First-principles data

Crystal	Space group	Case	Functional	Remark	Result
ScAl5N6	C2/m	+1% uniaxial strain along [010]	mBJ	doubtful	conduction-band effective mass 0.62 m_0
anhydrite (calcium sulfate)	Cmcm, #63	biaxially strained by +1% in the (100) plane, cell otherwise fixed	PBEsol	-	strain energy E<sub>s</sub> 0.907 meV/atom; ⟨σ<sub>∥</sub>⟩ (tension positive) 1.711 GPa
NaCuGa<sub>2</sub>O<sub>4</sub> (sodium copper gallium oxide)	P-6m2, #187	-	r2SCAN	doubtful	density of states N(E) averaged over approximately E<sub>F</sub> ± 0.2 eV 0.088 states/eV per atom
TaNbN2	Imm2	Imm2 order with 75% unlike pairs	PBE	-	lattice parameter along the a axis 5.782 Å; b-axis lattice constant 8.867 Å; cell length c 5.119 Å; mass per unit volume 11.46 g/cm³; average nearest-neighbor distance 2.235 Å
SnCuO<sub>2</sub> (tin copper oxide)	-	atomically thin sheet	PBE+SOC	doubtful	work function φ 5.18 eV
AuGaAsCl	I2<sub>1</sub>2<sub>1</sub>2<sub>1</sub>, #24	-	PBE	without LO-TO splitting	ω<sub>max</sub>(Γ) 280 cm^-1
Au<sub>4</sub>MgGe (gold magnesium germanide)	P-6m2, #187	-	SevenNet-l3i5 (machine-learned potential)	-	elastic stiffness constant C<sub>44</sub> 2.44 GPa; VRH Poisson's ratio 0.475
L12 Ni<sub>3</sub>Pt	Pm-3m, #221	-	LAK	-	calculated energy gap 0.00 eV